InGaZnO4 (amorphous, quench rate = 3 K/ps), O atom (bonded to 2 In and 2 Zn; 3.53 Å from the defect) at an O vacancy holding two H (charge +2; as one H on metal and a hydroxyl; the missing O was bonded to 1 In, 1 Ga and 1 Zn; nearest metals In at 2.0 Å, Ga at 2.0 Å, Zn at 2.5 Å, Zn at 2.9 Å and Ga at 2.9 Å)
functional: r2SCAN meta-GGA
remark: such values missed their lab check; a learned potential made the glass
¹⁷O quadrupole coupling constant (C_Q): 2.54 MHz
asymmetry parameter of the nuclear quadrupole interaction: 0.41